DFT results

When interstitial F in tetragonal PbTiO3 (space group P4mm) is calculated with DD-RSH-CAM, the dNN(F–Pb) at q = +3 is 2.03 Å and the dNN(F–Ti) at q = -1 is 2.11 Å.